Simulation summary

HSE predicts that Sr4TaSbN2O6 [Amm2, no. 38] has a density ρ of 6.278 g/cm³, an avg. NN distance rNN of 2.118 Å, a lattice parameter a of 5.704 Å, a unit cell dimension b of 12.51 Å, a c of 5.760 Å and an average distance from Ta to its 6 nearest neighbors of 2.038 Å.
r²SCAN gives Au4Ag2LiCd2 [Cm, no. 8] a density ρ of 12.96 g/cm³, an avg. NN distance rNN of 2.825 Å, a lattice parameter a of 12.58 Å, a unit cell dimension b of 4.083 Å, a c of 6.521 Å and a β angle of the conventional unit cell of 109.0 deg.
r²SCAN predicts that ordered Hf2.5Zr0.5O [C2, no. 5] has a density ρ of 12.30 g/cm³, an avg. NN distance rNN of 2.237 Å, a lattice parameter a of 9.680 Å, a unit cell dimension b of 5.553 Å, a c of 5.103 Å and a β angle of the conventional unit cell of 90.31 deg.
r²SCAN gives Cd2SnGeAs4 [C2, no. 5] a density ρ of 5.534 g/cm³, an avg. NN distance rNN of 2.522 Å, an average distance from Sn to its 4 nearest neighbors of 2.623 Å and an average distance from Ge to its 4 nearest neighbors of 2.449 Å.
r²SCAN predicts that Sr3CaN2H2 [R-3m, no. 166] has a density ρ of 3.661 g/cm³, an avg. NN distance rNN of 2.576 Å, a lattice parameter a of 7.492 Å, a c of 18.64 Å, an average distance from Sr to its 6 nearest neighbors of 2.666 Å and an average distance from Ca to its 6 nearest neighbors of 2.683 Å.
r²SCAN predicts that Ti4VMo [Amm2, no. 38] has a density ρ of 5.821 g/cm³, an avg. NN distance rNN of 2.681 Å, a lattice parameter a of 3.136 Å, a unit cell dimension b of 4.524 Å, a c of 13.60 Å and an average distance from V to its 8 nearest neighbors of 2.791 Å.
r²SCAN gives Sc2CuAuGa2 [Pmc21, no. 26] a density ρ of 7.794 g/cm³, an avg. NN distance rNN of 2.608 Å, a lattice parameter a of 4.271 Å, a unit cell dimension b of 7.418 Å, a c of 6.588 Å and an average distance from Cu to its 10 nearest neighbors of 2.792 Å.
r²SCAN predicts that ordered FeSi0.875Ge0.125 [R3, no. 146] has a density ρ of 6.852 g/cm³, an avg. NN distance rNN of 2.266 Å, a lattice parameter a of 6.251 Å, a c of 15.38 Å, an average distance from Si to its 13 nearest neighbors of 2.543 Å and an average distance from Ge to its 13 nearest neighbors of 2.564 Å.